Calculated properties

MoCrIr6 (P4/mmm), -4.5% uniaxial strain along [100]; MS-PBEl; density of electronic states g(E) within roughly 0.2 eV on either side of the Fermi level: 0.585 states/eV per atom; degree of spin polarisation around EF: 38.01 %; max. atomic spin moment ms: 2.258 μB
Ni3In2Sn3 (R-3m); DFT-PBEsol; cell volume per atom: 18 Å³ per atom
SiGeO4 (I-4), +3.6% shear strain between [100] and [001]; DFT (r2SCAN); effective mass of electrons: 0.54 mₑ
TaV2Ge2 (P4/mbm); MACE-MPA-0 (machine-learned potential); cell volume per atom: 15 Å³ per atom
In6GaP2Sb5 (R3m); DFT (r2SCAN); cell volume per atom: 32 Å³ per atom
PdAu6Al (P4/mmm); DFT (r2SCAN); computed band gap: 0.0 eV
Mo6Ru7 (R-3m); hybrid DFT (HSE06); cell volume per atom: 15 Å³ per atom
TiMo2TaSi4 (Pmm2); DFT-PBEsol; ΔEf: -0.4 eV per atom